DFT results

Task: estimate the HSE06 on r2SCAN geometries result for a Ga atom (neighbours O at 1.80, 1.85 and 1.89 Å; nearest metal Ga at 2.83 Å; 1.79 Å from the defect) with the most spin in its sphere at an O vacancy (charge +1; the missing O was bonded to 3 Ga; nearest metals Ga at 1.8 Å, Ga at 1.8 Å, Ga at 2.4 Å, Ga at 3.3 Å and Zn at 3.4 Å) in non-crystalline In–Ga–Zn oxide with [In]:[Ga]:[Zn] = 1:2:1 (remark: not checked against measurements; a learned potential made the glass; this method's Ga and In couplings were 30 to 70% too small in two measured radicals; the isotropic part lacks core polarization; this form is never the stable one in HSE06).
Answer: isotropic ⁶⁹Ga hyperfine coupling 1215 MHz, principal ⁶⁹Ga hyperfine value (smallest in size) 1153 MHz, principal ⁶⁹Ga hyperfine value (middle in size) 1155 MHz and principal ⁶⁹Ga hyperfine value (largest in size) 1338 MHz

Task: estimate the LAK on r2SCAN geometries result for a Ga atom (neighbours O at 1.83, 1.90 and 1.90 Å; nearest metal Ga at 2.99 Å; 1.69 Å from the defect) with the most spin in its sphere at an O vacancy (charge +1; the missing O was bonded to 3 Ga; nearest metals Ga at 1.7 Å, Ga at 1.7 Å, Zn at 3.1 Å, Ga at 3.3 Å and Zn at 3.3 Å) in non-crystalline In–Ga–Zn oxide with [In]:[Ga]:[Zn] = 1:3:2 (remark: not checked against measurements; a learned potential made the glass; the isotropic part lacks core polarization; this form is never the stable one in HSE06).
Answer: isotropic ⁶⁹Ga hyperfine coupling 2016 MHz, principal ⁶⁹Ga hyperfine value (smallest in size) 1943 MHz, principal ⁶⁹Ga hyperfine value (middle in size) 1944 MHz and principal ⁶⁹Ga hyperfine value (largest in size) 2161 MHz

Q: What does HSE06 on r2SCAN geometries give for a Ga atom (neighbours O at 1.88, 1.91, 1.95, 1.99 and 2.17 Å; nearest metal Zn at 3.07 Å; 4.42 Å from the defect) at an O vacancy (charge +1; the missing O was bonded to 3 In and 1 Ga; nearest metals In at 2.1 Å, In at 2.2 Å, In at 2.3 Å, Ga at 2.3 Å and Ga at 3.3 Å) in amorphous InGaZnO4 (remark: not checked against measurements; a learned potential made the glass; it may ionize in a larger cell; this method's Ga and In couplings were 30 to 70% too small in two measured radicals; the isotropic part lacks core polarization; this form is never the stable one in HSE06)?
A: The isotropic ⁶⁹Ga hyperfine coupling is 90.0 MHz, the principal ⁶⁹Ga hyperfine value (smallest in size) is 87.0 MHz, the principal ⁶⁹Ga hyperfine value (middle in size) is 87.0 MHz and the principal ⁶⁹Ga hyperfine value (largest in size) is 95.0 MHz.

Task: estimate the r²SCAN result for a Ga atom (neighbours O at 1.82, 1.84, 1.88 and 1.88 Å; nearest metal Ga at 2.83 Å; 4.14 Å from the defect) at an O vacancy (charge +1; the missing O was bonded to 1 Ga and 2 Zn; nearest metals Ga at 1.8 Å, Zn at 2.1 Å, Zn at 2.3 Å, Zn at 3.2 Å and Ga at 3.4 Å) in amorphous oxide of Ga and Zn in the atomic ratio 1:2 (remark: not checked against measurements; a learned potential made the glass; it may ionize in a larger cell; this method's Ga and In couplings were 30 to 70% too small in two measured radicals; the isotropic part lacks core polarization; this form is never the stable one in HSE06).
Answer: isotropic ⁶⁹Ga hyperfine coupling 101 MHz, principal ⁶⁹Ga hyperfine value (smallest in size) 99.0 MHz, principal ⁶⁹Ga hyperfine value (middle in size) 100 MHz and principal ⁶⁹Ga hyperfine value (largest in size) 106 MHz